r2SCAN meta-GGA predicts that Li2ZrF6 (P-31m) has a calculated smallest valence-to-conduction band gap at the same k-point of 7.498 eV.
Measurements on unstrained TiO2 (anatase, I41/amd) find a smallest direct gap of 3.5 eV. PBE0 gives TiO2 (P3221) (+1.6% biaxial strain in the (0001) plane) a calculated smallest valence-to-conduction band gap at the same k-point of 5.861 eV.